Formula	Case	Functional	Remark	¹⁷O quadrupole coupling constant (C_Q) [MHz]
amorphous-phase InGaZnO4	O atom (bonded to 1 In and 2 Ga; 3.19 Å from the defect) at an O vacancy holding one H (charge +1; as H on metal; the missing O was bonded to 2 In and 2 Zn; nearest metals In at 2.0 Å, Zn at 2.2 Å, Zn at 2.2 Å, In at 2.6 Å and Zn at 3.2 Å)	LAK on r2SCAN geometries	such values missed their lab check; a learned potential made the glass; the sign means little, as η is near 1	-4.47